crystal, space group, case, method, result
O8 Ru3 Ti1, "P2/m, No. 10", "V_O⁰ (site 2 of 4), 48-atom simulation cell", r²SCAN+D3(BJ)-ATM, DOS near EF (about ±0.4 eV) 0.538 states/eV per atom
Cr4Fe, C2/m, "(001) surface, 9.5 Å film", DFT-PBEsol, net magnetization 0.26 μ_B/atom
Cu2 F8 Zr1, "I422, No. 97", -, HISS, net magnetization 0.18 μ_B/atom
monoclinic Ba₂BiTaO₆, -, "Rb_Ba, substitution level 1/8", DFT-r2SCAN, energy of substitution 3.48 eV